Q: What does PBEsol give for La₂RuSrY (P4/mmm, no. 123)?
A: The V/N is 34.2 Å^3/atom.

Q: What does AM05 give for lithium aluminum selenide (P3̄m1, no. 164)?
A: The V/N is 18.5 Å^3/atom.

Task: estimate the LDA result for C₃HfNbV (P3̄m1, no. 164).
Answer: theoretical band gap 0.00 eV

Task: estimate the PBEsol result for Br₂CdCl₄CsIn (C2, no. 5).
Answer: ΔH_f -1.34 eV/atom

Q: What does WC give for ordered ZnSe₀.₂₅Te₀.₇₅ (Cmmm, no. 65)?
A: The V/N is 22.0 Å^3/atom.

Task: estimate the PBEsol result for GeHf₂O₈Ti (Cmm2, no. 35).
Answer: ΔH_f -2.92 eV/atom

Task: estimate the rigid-ion Morse (force field) result for K2NiF4-type Ba₂O₄Zr ((001) biaxial strain, ε = -1.5%).
Answer: lowest optical phonon frequency at Γ (imaginary shown as negative) 83.95 1/cm

Task: estimate the PBEsol+DMFT result for F₆GaV (R3̄, no. 148).
Answer: maximum long-time d-shell magnetic moment in the paramagnetic phase 1.969 μ_B and largest unscreened (instantaneous) d-shell local moment 2.082 μ_B

Q: What does r²SCAN+SOC give for Cu₂LaMg (R3̄m, no. 166)?
A: The V/N is 20.9 Å^3/atom.

Task: estimate the HSE06 result for tI16-B₂CO (at 5 gigapascals).
Answer: theoretical direct gap E_g,dir 5.000 eV

Q: What does PET-OMat-S (machine-learned potential) give for CaYAu2Ge2 (P-3m1)?
A: The Hill shear modulus is 32.73 GPa, the Hill Young's modulus E_H is 84.48 GPa, the C11 is 155.1 GPa, the C12 is 68.95 GPa, the C13 is 45.65 GPa and the C33 is 60.44 GPa.

Task: estimate the r2SCAN result for HfLuO₆Ta (P4₂nm, no. 102).
Answer: ΔH_f -3.56 eV/atom